## amorphous SiO2 surface bearing 4.1 OH groups per nm², reaction O-H* + O-GeF3* → (O)2GeF2* + HF (later ligand exchange; following O-H* + GeF4 → O-GeF3* + HF; the grafted Ge is bonded to one O and one OH of the surface), 1.45 nm² slab cell
transition-state theory on HSE06-D3(BJ)//r2SCAN+rVV10 results
remark: r2SCAN+rVV10 missed its lab check on barriers; one patch of a glass that a learned potential made
common logarithm of the reaction rate constant over the barrier (s⁻¹) at T = 100 °C: 1.0
common logarithm of the reaction rate constant over the barrier (s⁻¹) at T = 200 °C: 3.4
common logarithm of the reaction rate constant over the barrier (s⁻¹) at T = 300 °C: 5.0
common logarithm of the reaction rate constant over the barrier (s⁻¹) at T = 400 °C: 6.1